Simulation summary

compound & space group & method & static dielectric constant κ & experimental value \\
\hline
Hg$_{2}$SiO$_{4}$ & Pnma, #62 & HSE06 & 12.5 & - \\
wolframite-type MgWO4 & P2/c & r2SCAN+U & 13.3 & static permittivity 18 (298 K, eps11 component, 5-500 kHz) \\